Computed values

Formula; Case; Functional; Remark; Surface energy (mean of both faces, relative to the crystal and free HF at 0 K) [J/m²]; Energy relative to the bulk monoclinic (P21/c) phase and free HF at 0 K [meV per cation]; Energy of the crystal that it was cut from relative to the bulk monoclinic (P21/c) phase [meV per cation]; Energy change from the bare film (per pair of charges put on the faces, taking up HF, negative if favorable) [eV]
freestanding (101)-oriented HfO₂ thin film 8 cation layers thick, cut from the ferroelectric orthorhombic Pca2_1 phase; polarized along c, with F⁻ and H⁺ adsorbed on the positive and negative surfaces respectively, each at a coverage of 1 per 36 Å²; PBEsol on r2SCAN+rVV10 geometries; not checked against measurements; 1.16; 389.4; 60.0; -3.679